DFT results

When gaseous Re(C2H5)Cl4 is calculated with ωB97M-V//ωB97X-V (remark: the singlet is spin-contaminated, so the true gap may be twice this; strong spin-orbit coupling is left out), the spin-state splitting (singlet minus triplet) is 33.3 kJ/mol.